## the reaction CH3CH2CH2C* → CH2CH2CH2C* + H* on Ru(0001)
optB88-vdW//rev-vdW-DF2 results
remark: not checked against measurements
reaction energy E_rxn, non-interacting separate adsorbates: -0.14 eV

## decomposition of surface-bound SiH2F2 to surface-bound SiHF2 and hydrogen adatom on Mo(321)
rev-vdW-DF2 results
remark: not checked against measurements
reaction energy E_rxn, non-interacting separate adsorbates: -0.84 eV

## amorphous SiO2 with a methylated surface, used as a model of SiOCH, having 2.8 Si-CH3 and 1.4 OH per square nanometer, reaction CoCp(CO)2 → Co(C5H5)(CO)* + CO (CoCp(CO)2 = dicarbonyl(cyclopentadienyl)cobalt), surface cell area 1.45 nm²
optB88-vdW//r2SCAN+rVV10 results
remark: not checked against measurements; one patch of a glass that a learned potential made; the slab may have a lower form
ΔE_rxn (separated reactants → adsorbed products): 1.02 eV
energy of the separated products relative to the separated reactants: 1.48 eV
by-product desorption energy: 0.46 eV